DFT results

Formula & Symmetry & Case & Theory & ν$_{harm}$ [cm⁻¹] \\
\hline
2H-MoS2 & P63/mmc & N on S's site, 2H polytype, at the measured lattice, charge -1, C3v symmetry, local vibrational mode: the highest of 3 & DFT-HSE06 & 595 \\